r²SCAN run on amorphous ternary oxide containing indium and zinc in a mole ratio of 2 to 1, O atom (bonded to 4 In; 2.98 Å from the defect) at an O vacancy (charge 0; the missing O was bonded to 3 In; nearest metals In at 1.7 Å, In at 2.3 Å, In at 2.5 Å, In at 3.0 Å and In at 3.2 Å) (remark: such values missed their lab check; a learned potential made the glass; the structure isn't a minimum in HSE06) finished: ¹⁷O quadrupole coupling constant (C_Q) = -2.57 MHz, ηQ = 0.33
rev-vdW-DF2 on r2SCAN+rVV10 geometries run on one Br atom + pristine 1L-WSe2 (1H phase, no substrate) (remark: barely checked against measurements) finished: E(host) + E(free atom) − E(host + atom) at the lowest-energy site = 0.97 eV, energy relative to ½ Br2, at its deepest site = 0.26 eV
r2SCAN molecular dynamics run on MoS2 monolayer with S partially exchanged for O (2.9 × 10¹⁴ cm⁻²), recoil ejection of Mo from the surface, surface-normal outward recoil, Er = 19.8 eV, Mo with 4 Mo-S / 2 Mo-O bonds to the surface, 1.66 Å below the topmost atom, lateral cell 1.40 nm², 0 K, one trajectory finished: Mo kinetic energy perpendicular to the surface at 8.64 fs = 16.53 eV, Mo kinetic energy perpendicular to the surface at 18.78 fs = 11.49 eV, Mo kinetic energy perpendicular to the surface at 28.39 fs = 10.16 eV, Mo kinetic energy perpendicular to the surface at 40.42 fs = 9.28 eV, Mo kinetic energy perpendicular to the surface at 53.16 fs = 7.79 eV, Mo kinetic energy perpendicular to the surface at 64.91 fs = 5.96 eV
rev-vdW-DF2 run on SiH2Cl2(ads) → SiH2Cl(ads) + Cl(ads) on acac-precovered (2.6 nm⁻²) Co/Si-terminated CoSi(100), 1.56 nm² cell, acac: acetylacetonate (remark: not checked against measurements; it may split as it lands) finished: ΔE_rxn (species adsorbed separately) = -0.46 eV
HSE run on aluminium nitride, complex formed by substitutional calcium on the aluminum site and substitutional titanium on the aluminum site (Ca_Al–Ti_Al), charge -1, spin 1/2, about Cs symmetry, nucleus: Al with 4 N at 1.86 to 1.90 Å, 3.15 Å from the atom with the most spin, mean of 2 alike (remark: the isotropic part lacks core polarization) finished: a_iso(²⁷Al) = 13.7 MHz, ²⁷Al dipolar hyperfine coupling b (A∥ = a_iso + 2b) = 1.02 MHz
r2SCAN+rVV10//rev-vdW-DF2 run on reaction Ru(dmpd)2* + O* → Ru(CH3C(CH)CHC(CH2)CH3)(dmpd)* + OH* on Ru(0001), dmpd: 2,4-dimethylpentadienyl (remark: the same calculation in rev-vdW-DF2 missed its lab check; a lower path, on which other bonds change too, may exist; the barrier may be far too high, as the path may not begin at the reactant's lowest pose) finished: reaction barrier referenced to the separately adsorbed reactants = 1.64 eV
DD-PBE0 on HSE06 geometries run on zinc(II) oxide, complex formed by substitutional copper on the zinc site and the oxygen vacancy (Cu_Zn–V_O), charge 0, spin 1/2, about Cs symmetry, nucleus: Zn with 4 O at 1.96 to 2.00 Å, 3.19 Å from the atom with the most spin (remark: this charge is never the stable one) finished: eQV_zz/h (⁶⁷Zn) = 4.42 MHz, atomic spin population (Voronoi partitioning) = 0.003 electrons
r2SCAN with half a core hole run on amorphous ternary oxide containing indium and zinc in a mole ratio of 1 to 1, O atom (neighbours In at 2.12 Å (which has 5 O), In at 2.14 Å (6 O), In at 2.16 Å (5 O)), quenched structure 7, no defects, broadening of 1 eV, energy axis shifted so the ZnO peak matches experiment (remark: not checked against measurements; a learned potential made the glass) finished: O K-edge XANES peak height (absolute cross section, peak 1 of 3) = 1.18 Mb, σ_peak (O K-edge, 2nd of 3 peaks) = 0.77 Mb, photoabsorption cross-section σ at the 3rd of 3 O K-edge peaks = 0.79 Mb
LAK on r2SCAN geometries run on amorphous ternary oxide containing indium and gallium in a mole ratio of 1 to 1, O atom (bonded to 1 In and 2 Ga; to 3 Ga without the defect; 1.50 Å from the defect) at an O vacancy (charge +2; the missing O was bonded to 1 In and 2 Ga; nearest metals Ga at 1.7 Å, Ga at 1.8 Å, In at 2.1 Å, Ga at 2.9 Å and Ga at 3.2 Å) (remark: such values missed their lab check; a learned potential made the glass; includes a lasting rearrangement of the glass) finished: ¹⁷O quadrupole coupling constant (C_Q) = 3.67 MHz
r2SCAN+rVV10 run on polar orthorhombic (Pca21) HfO2 with Ba on 6.25% of the cation sites and compensating vacancies on 3.12% of the O sites, (111) film, εxx = εyy = +2%, single SQS cell (Hf30Ba2O62) finished: mean Z* of Ba = 2.82 e, mean Z* of Hf = 5.16 e, mean Z* of O = -2.59 e
PBEsol ΔSCF on r2SCAN+rVV10 geometries run on bare cubic TaN(100), distorted, surface Ta atom (bonded to 5 N, and to Cl of the adsorbate; 0.5 Å below the adsorbate-free surface's top heavy atom; one of 2 alike) beside reacted SOCl2 (split into OS (on Ta) and 2 × Cl (on Ta)), coverage 0.65 per nm² (remark: its lab check passed, but had no case like this; the thin slab distorts; the surface is metastable, as it has a lower form; the slab is probably too thin, so it may be 0.4 eV off; its calibration, in a metal, may not carry over; other products may be lower) finished: Ta 4f7/2 binding energy (referenced to the Fermi level, calibrated to one measured line) = 23.90 eV
r2SCAN with HSE06 band edges run on Al8SbAs7 [F-43m, No. 216], carbon at an interstitial site (C_i), ordered phase of the alloy (remark: a charge may not be stable; a lower state may be missing) finished: lowest stable defect charge state = -2 e
TASK on r2SCAN+rVV10 geometries run on 2H-WS2 (P63/mmc) substitutionally doped with manganese to 7.7×10²⁰ cm⁻³ (4.17% of the tungsten sites), bulk layered crystal, periodic neutral dopants, undoped r2SCAN+rVV10 lattice, site symmetry mm2, no SOC (remark: not checked against measurements; another form is close in energy, and other methods may prefer it) finished: EC at 0.25 of K→H minus E_CBM (undoped host) = 0.023 eV, change on doping in the energy of the conduction valley at 0.25 of the way from K to H relative to the band edge = -0.066 eV
RPBE//r2SCAN+rVV10 run on initially clean Rh(100) after adsorption of 13.9 Cl atoms per nm², reaction 1/2 Cl2(g) → Cl(surface), 1.15 nm² slab cell (remark: r2SCAN+rVV10 missed its lab check; a rebuilt layer, which a real surface needn't reach; r2SCAN+rVV10's magnetism here may be an artefact) finished: mean energy change of the reaction on going from zero to this coverage = -0.94 eV, average ΔE of reaction over the coverage range from 10.5 per nm² to the present coverage = -0.36 eV
HSE run on α-quartz silicon dioxide, complex formed by substitutional carbon on the silicon site and hydrogen at an interstitial site (C_Si–H_i), net spin moment: 0 μB for charge +1, 1 μB for charge 0, metastable defect configuration for charge 0 (remark: one charge is never the lowest (negative U); one vibration describes it poorly; such barriers missed their lab check, and real ones can be far lower) finished: classical barrier for electron capture at charge state +1 (configuration-coordinate diagram) = 0.23 eV, Marcus electron-capture barrier, q = +1 = 0.01 eV, classical barrier to hole trapping by the defect in charge state 0, from configuration-coordinate curves = 1.23 eV, hole capture barrier from Marcus theory (initial charge state 0) = 0.81 eV
HSE run on As dangling bond (backed by two Ga and one As) with added OH near the interface of Al2O3 on As-terminated GaAs(001), 1.2 Å into GaAs from its As-terminated (001) underside, which forms interface 2 with Al2O3 (remark: one site in one model; the passivant also bonds to other atoms) finished: net spin moment, q = 0 = 0.00 μB
GGA-PBEsol run on isolated Zn adatom on Mo(110), adsorbed without reacting with the surface (remark: the same calculation in r2SCAN+rVV10 missed its lab check) finished: atomic binding energy to the surface, referenced to the atom in vacuum (positive if bound) = 1.82 eV
r²SCAN run on amorphous In-Ga-Zn oxide (In:Ga:Zn = 2:3:1), In atom (bonded to 6 O and 1 H; to 6 O without the defect; 1.97 Å from the defect) at interstitial H (charge -1; as H on metal; nearest metals In at 1.9 Å, In at 2.0 Å, Ga at 3.0 Å, Ga at 3.2 Å and In at 3.4 Å) (remark: such values missed their lab check, which had only other elements; a learned potential made the glass; the structure isn't a minimum in HSE06; usually not the lowest form at this charge) finished: quadrupole coupling constant C_Q of ¹¹⁵In = -290 MHz, ηQ = 0.50
r2SCAN ΔSCF on HSE06 geometries run on Al2O3 on (0001)-oriented GaN, N atom (bonded to 3 Ga at 1.85 Å; 2.1 Å from the defect's centre; 3.5 Å into the GaN from the interface at the N face (000-1) of GaN) at a Ga vacancy (charge -2; spin moment 1 μB; 4.2 Å into the GaN from the interface at the N face (000-1) of GaN) in a stack (remark: atoms' shifts narrowly missed their lab check; one small model of the interface; the glass has partly ordered; the mean of any spin-split line) finished: change in the same atom's N 1s binding energy on introducing the defect = -2.12 eV
RPBE on rescaled r2SCAN geometries run on triniobium aluminide [Pm-3n, No. 223], isolated [110] wire in vacuum, 0.46 nm in diameter,, 7 atoms/cell, cell formula Al2Nb5 (remark: this method missed its lab check on elements' work functions) finished: electron work function = 3.70 eV
r²SCAN run on amorphous In-Ga-Zn-O (In:Ga:Zn = 1:3:6), Ga atom (bonded to 4 O; 3.16 Å from the defect) at interstitial H (charge -1; as H on metal; nearest metals Zn at 1.7 Å, Zn at 1.8 Å, Zn at 1.9 Å, Zn at 2.4 Å and Ga at 3.1 Å) (remark: not checked against measurements; a learned potential made the glass; usually not the lowest form at this charge; includes a lasting rearrangement of the glass; without the cell's charged background, about 0.2 eV higher per unit of positive charge; with the core hole its sign may differ) finished: Ga 1s binding energy shift without final-state effects, relative to the Ga average in the defect-free film = -0.19 eV, Ga 1s BE shift (initial state only, same atom, defective minus pristine) = -0.07 eV
DD-PBE0 on HSE06 geometries run on gallium(III) nitride, tungsten at an interstitial site (W_i), charge +1, spin 1/2, about Cs symmetry, nucleus: Ga with 2 N at 1.87 to 1.89 Å and 1 W at 2.34 Å, 2.34 Å from the atom with the most spin, mean of 2 alike (remark: the isotropic part lacks core polarization) finished: A_iso(⁶⁹Ga) = 98.5 MHz, Ga-69 dipolar hyperfine constant A_dip (A∥ = A_iso + 2A_dip) = 14.9 MHz
r2SCAN+rVV10 run on AP-AlSe/PtSe2 with GaSe-type AlSe above PtSe2, AbC AccA stacking, site order bottom to top, uppercase = anion, coherently strained layers (remark: not checked against measurements) finished: E_VBM − E_vac (top-side vacuum, k at 0.24 of Γ→K) = -5.579 eV, layer 1 character of the valence-band maximum (bottom layer = 1) = 67 %, layer 2 character of the valence-band maximum (bottom layer = 1) = 33 %, E_CBM − E_vac(top) at 0.48 of the way from Γ to M = -4.159 eV, proportion of the conduction-band-edge state localised in layer 1 from the bottom = 96 %, proportion of the conduction-band-edge state localised in layer 2 from the bottom = 4 %
RPBE on rescaled r2SCAN geometries run on ZrSi2 [Cmcm], free-standing 0.93 nm diameter [001] nanowire, 15 atoms per repeat, as Zr5Si10, 300 K, current along the wire (remark: not checked against measurements; partly reconstructed from the ideal cut; very sensitive to the Fermi level) finished: conductance in the ballistic limit = 2.26 G₀, G_ballistic/A = 0.252 ×10¹⁵ S/m², ratio of ballistic conductance per cross-sectional area to that of the bulk = 0.662, electrical conductivity normalized to the bulk value for the same constant relaxation time = 0.464, percentage of ballistic conductance carried by majority-spin electrons = 51 %
optB88-vdW//rev-vdW-DF2 run on the reaction N2H4* → 2 NH2* on Ir(111) precovered with 7.8 F per nm², 1.03 nm² cell (remark: not checked against measurements) finished: ΔE_rxn (species adsorbed separately) = -0.09 eV
ωB97M-V//r2SCAN+rVV10 run on H2 on clean GaAs(110), adsorbed as the whole molecule, 0.74 per square nanometre (remark: the same calculation in r2SCAN+rVV10 missed its lab check) finished: adsorption energy (negative if bound) = -0.12 eV
r2SCAN molecular dynamics run on (2×1)-reconstructed silicon (100) surface with one fluorine atom bonded to each dimer atom, one impact of a neutral 25 eV Kr atom, normal incidence, aimed 0.1 Å from the highest Si atom, on a line passing 0.59 Å from an F 1.5 Å above the top and 0.10 Å from an Si at the top, slab at 0 K, depths below the host's highest atom, negative above it (remark: one trajectory, not a mean) finished: total kinetic energy of the slab atoms after 69.9 fs = 11.50 eV, total kinetic energy of the slab atoms after 180.5 fs = 5.23 eV, total kinetic energy of the slab atoms after 303.5 fs = 5.96 eV, total kinetic energy of the slab atoms after 411.5 fs = 5.36 eV, total kinetic energy of the slab atoms after 519.5 fs = 4.47 eV, total kinetic energy of the slab atoms after 561.5 fs = 4.46 eV
ωB97M-V/SMD//B3LYP-D4 run on the third transition state in the aqueous cleavage of the Si-Si bond of Si(SiH3)F2-SiH3 (a cluster model of silicon) by OH⁻, no further explicit waters, etchant at 1 mol/L, associative path; at this point: H transfer finished: central Si atomic charge (IAO) = 1.63 e, q_IAO(leaving Si) = -0.14 e
rev-vdW-DF2 run on reaction Ti(CH3)2Cp2* → Ti(CH2)(CH3)Cp2* + H* on Si-terminated C54-TiSi2(111) precovered with 8.8 Si per nm², slab cell with a surface area of 1.82 nm² (remark: this method missed its lab check on clean surfaces' barriers; the search may have missed a lower arrangement of the layer; only an estimate, as no saddle converged) finished: apparent activation energy relative to the gas-phase reactant = -0.09 eV, ETS(covered) − ETS(clean), both relative to the gas phase = 0.11 eV
optB88-vdW on rev-vdW-DF2 geometries run on bare Al(111) surface, ordered monolayer of the carboxylic acid C7H5F9O2 (R-COOH → RCOO* + ½ H2, R = 1H,1H,2H,2H-perfluorohexyl), molecules packed at 2.42 per nm², 1 to a cell (remark: not checked against measurements; a thicker slab binds a little more weakly) finished: grafting energy per molecule from the vapour onto the ungrafted surface (favourable when negative) = -2.54 eV
LAK on r2SCAN geometries run on amorphous ternary oxide containing indium and zinc in a mole ratio of 5 to 1, O atom (bonded to 3 In at 2.03 to 2.12 Å), sample 7, generated by quenching, no defect introduced (remark: such values missed their lab check; a learned potential made the glass) finished: ¹⁷O quadrupole coupling constant (C_Q) = 4.31 MHz
DD-PBE0 on HSE06 geometries run on monoclinic ZrO2 [P21/c], Cl on O's site next to Ta on Zr's site, charge 0, spin 1, on the O site with 3 Zr at a mean 2.09 Å, about C1 symmetry, nucleus: Zr with 7 O at 2.05 to 2.28 Å, 3.19 Å from the atom with the most spin (remark: hardly checked against measurements for such a metal; the isotropic part is numerically unsure by about 3 MHz; the isotropic part lacks core polarization) finished: a_iso(⁹¹Zr) = 3.98 MHz